First-principles data

silver zinc fluoride Ag2ZnF4 in I4/mmm by DFT (LDA) → hole effective mass (harmonic mean over directions) 1.924 m₀